Within r2SCAN meta-GGA, a (001)-oriented surface of monoclinic NiRuMo [C2/m] (film thickness 6.0 Å) is found to have a surface energy of 3.1 J/m².